DFT results

Σ5 (210)[001] symmetric tilt grain boundary in bcc Nb by DFT (r2SCAN) => shortest Nb–Nb interatomic distance 2.58 angstrom